At the r²SCAN+rVV10 with HSE06 band edges level, a monoclinic NbSe$_{3}$(001)/orthorhombic GeAsSe(001) Schottky contact (remark: this method failed a lab check: a barrier's change between two metals on one substrate) shows an n-type Schottky barrier of 1.41 eV and a p-type Schottky barrier of 0.80 eV.
At the r²SCAN+rVV10 with HSE06 band edges level, an orthorhombic Cu$_{3}$Sn(001)/matlockite-type PbBrF(001) Schottky contact (remark: this method failed a lab check: a barrier's change between two metals on one substrate) shows an n-type Schottky barrier of 0.62 eV.
At the r²SCAN+rVV10 with HSE06 band edges level, a monoclinic NbAs$_{2}$(20-1)/orthorhombic BiInO$_{3}$(100) Schottky contact (remark: this method failed a lab check: a barrier's change between two metals on one substrate) shows an n-type Schottky barrier of 1.53 eV.
At the r²SCAN+rVV10 with HSE06 band edges level, P6/mmm VB2(10-11) on Pbca ZnSb(001) (remark: this method failed a lab check: a barrier's change between two metals on one substrate) shows an n-type Schottky barrier of 0.25 eV and a p-type Schottky barrier of 0.32 eV.
According to r²SCAN with hybrid band edges, the a-TiO$_{1.71}$N$_{0.19}$/SiGe$_{3}$ heterojunction (remark: a learned potential made the glass; this method failed its lab check) has an electron injection barrier of 0.751 eV.
At the r²SCAN+rVV10 with HSE06 band edges level, a body-centered tetragonal In(001)/eulytite-type Bi$_{4}$Ge$_{3}$O$_{12}$(100) Schottky contact (remark: this method failed a lab check: a barrier's change between two metals on one substrate) shows an n-type Schottky barrier of 1.37 eV.
According to r²SCAN with hybrid band edges, the a-Ti$_{0.7}$Zr$_{0.3}$O$_{2}$/4H-SiC heterojunction (remark: a learned potential made the glass; this method failed a lab check: barrier for electrons) has an electron injection barrier of -0.259 eV.
At the r²SCAN with HSE06 band edges level, Mg$_{5}$Ga$_{2}$ on β-Ga$_{2}$O$_{3}$(001) (remark: this method failed its lab check) shows an n-type Schottky barrier of -0.18 eV.